{"compound": "Tl dissolved in Cu at 425°C under +1.4 GPa", "method": "PBEsol barriers and modes in the five-frequency model", "remark": "positive pressure is hydrostatic tension", "log10 of the solute's D in cm²/s": -14.35}
{"compound": "Sb dissolved in Ag at 285°C under +0.6 GPa", "method": "PBEsol barriers and modes in the five-frequency model", "remark": "positive pressure is hydrostatic tension", "log10 of the solute's D in cm²/s": -15.61}